Computed values

Pt2CuAl [P4/mmm] by SevenNet-0 (machine-learned potential) → E_f -0.70 eV/atom
GeBi₂Te₄ [I4̄m2, No. 119] by SevenNet-l3i5 (machine-learned potential) → E_f -0.09 eV/atom [measured: GeBi2Te4 (R-3m): formation enthalpy = -149.8 kJ/mol (298 K, EMF)]
Ti₂Nb₂MoNi [P4mm, No. 99] by SevenNet-l3i5 (machine-learned potential) → E_f -0.14 eV/atom
Cs2NiF5 [P4/mmm] by MS1 (remark: doubtful: it includes the strain energy of another functional's geometry) → E_f -2.42 eV/atom